Compound, Space group, Case, Functional, Remark, Result
Hf1 N1 S1 Ti1, "P63mc, no. 186", -, r²SCAN, -, density of electronic states g(E) within roughly 0.2 eV on either side of the Fermi level 0.425 states/eV per atom
As4 O7, "P-1, no. 2", -, r²SCAN+D3(BJ), -, ΔEf -1.2 eV per atom
Al2 P1 Sb1, "R3m, no. 160", +1.2% (0001) biaxial strain, r²SCAN, -, perpendicular strain ε⊥ along the (0001) normal -0.571 %
WC-type molybdenum monophosphide, -, "+2% biaxial strain in (11-20), no Poisson relaxation", r²SCAN, -, wavenumber of the lowest-lying optical phonon at the Brillouin zone centre (negative if imaginary) 364.4 cm-1; electron-phonon coupling strength λ 0.301; electron mean free path (EMFP) at 300 K 9.272 nm
KCu3SSe, P3m1, -, GGA-PBEsol, -, "second-order elastic constant C13 13.16 GPa; second-order elastic constant C33 18.57 GPa; second-order elastic constant C44 15.04 GPa; Poisson's ratio (Hill) 0.250; polycrystalline longitudinal elastic wave velocity vl 2.969 km/s; speed of sound (shear waves, polycrystal) 1.714 km/s"
SnSi9, I-4, -, MS1, -, hole effective mass (harmonic mean over directions) 0.255 m0
Al2 Ga1 Mn1, "I4/mmm, no. 139", -, PBEsol+DMFT, -, largest paramagnetic-state d-shell local moment at long times 1.957 μB; maximum instantaneous local moment of a d shell 2.577 μB
Li5 P1 S1, "P4/mmm, no. 123", -, HSE, -, computed Eg^dir 2.879 eV
As1 In5 N2 P1 Sb1, "Cm, no. 8", -, GGA-PBEsol, -, wavenumber of the lowest-lying optical phonon at the Brillouin zone centre (negative if imaginary) 37.26 cm-1
MgZnGaAl2, I4mm, -, r²SCAN, -, computed bandgap 0.0 eV
In1 N1 Zr2, "R-3m, no. 166", -, GGA-PBEsol, -, bulk modulus K 142 GPa
La3Au3SbP2H3, R3, -, vdW-DF2, -, wavenumber of the lowest-lying optical phonon at the Brillouin zone centre (negative if imaginary) 34.90 cm-1
Ba1 Mg3 S4, "P63/mmc, no. 194", -, GGA-PBEsol, -, hole effective mass (harmonic mean over directions) 0.436 m0; Hill-averaged shear modulus GH 39.12 GPa; isotropic Young's modulus in the Voigt–Reuss–Hill (VRH) scheme 98.01 GPa; second-order elastic constant C11 110.0 GPa; second-order elastic constant C12 42.50 GPa
Mo3 Pt1, "P2/m, no. 10", -, PET-OMat-S (machine-learned potential), -, wavenumber of the lowest-lying optical phonon at the Brillouin zone centre (negative if imaginary) 79.29 cm-1
Ba6 S2 Se3 Te1, "C2/m, no. 12", -2% (001) biaxial strain, r²SCAN, -, distance from selenium to the furthest atom in its first coordination sphere 3.345 angstrom; perpendicular strain ε⊥ along the (001) normal 1.300 %
Ti2 W5, "R-3m, no. 166", -, r²SCAN, -, ρ(300 K) 13 uOhm cm
Al4 As4 In1 P1, "R3m, no. 160", -, r²SCAN, -, ΔEf -0.6 eV per atom
Eu4 S1 Se2 Te1, "Cmmm, no. 65", -, LDA+U+SOC, -, density of electronic states g(E) within roughly 0.2 eV on either side of the Fermi level 0.057 states/eV per atom; maximum local spin moment 6.697 μB; largest single-atom μ_orb (magnitude) 0.028 μB
Ca6 S1 Se1 Te4, "C2/m, no. 12", in the Sr6SeSTe4 lattice, r²SCAN, -, mean distance to the closest neighbouring atom 3.219 angstrom; average distance from the Ca site to its 6 nearest neighbors 3.263 angstrom
Br4 Cs3 Fr1, "Cmmm, no. 65", -2.25% (010) biaxial strain, r²SCAN+D3(BJ)-ATM, without LO-TO splitting, highest optical phonon frequency at Γ 93 cm-1
Hg1 Mg2 S3, "Cm, no. 8", -, r²SCAN, -, average volume per atom 24 Å³/atom
Ca1 Cd2 Mg2, "I4/mmm, no. 139", -, HSE12s, -, computed bandgap 0.0 eV
Hf1 Mo1 Sn1, "I4mm, no. 107", -, GGA-PBEsol, -, bulk modulus K 159 GPa
Pt1 S2 Sn1 Te2, "P2/m, no. 10", uniaxial strain ε = -2.4% along [100], optB88-vdW, -, density of electronic states g(E) within roughly 0.2 eV on either side of the Fermi level 0.185 states/eV per atom